Computed values

amorphous In-Ga mixed oxide with a molar In-to-Ga ratio of 1:5, O atom (bonded to 3 Ga at 1.82 to 1.89 Å) (the lower in coupling of 2 such), pristine, quenched model 8 by LAK on r²SCAN geometries (remark: such values missed their lab check; a learned potential made the glass) => ¹⁷O C_Q 4.57 MHz
amorphous In-Ga mixed oxide with a molar In-to-Ga ratio of 2:1, O atom (bonded to 2 In and 1 Ga; 2.39 Å from the defect) at interstitial H (charge -1; as a hydroxyl; nearest metals Ga at 2.4 Å, In at 2.6 Å, Ga at 2.8 Å, In at 3.0 Å and In at 3.1 Å) by r2SCAN (remark: such values missed their lab check; a learned potential made the glass; metals trap two of the electrons, and in HSE06 such forms are almost never as stable as charge +1) => ¹⁷O C_Q 5.39 MHz, η (EFG) 0.82